Compound	Case	Method	Contribution of chromium 3d atomic orbitals to the molecular orbital holding the excess electron in the relaxed anion [%]	Contribution of oxygen 2p atomic orbitals to the molecular orbital holding the excess electron in the relaxed anion [%]	Fraction of the excess-electron orbital not spanned by the occupied free-atom shells at the anion equilibrium geometry [%]	Root-mean-square radius of the excess electron's orbital at the optimized anion geometry [angstrom]
gaseous CrOF	name: fluorooxochromium	ωB97M-V//ωB97X-D3(BJ)	46	42	9	1.4
gaseous CrO(OH)	name: hydroxooxochromium	ωB97M-V//ωB97X-D3(BJ)	45	44	11	1.4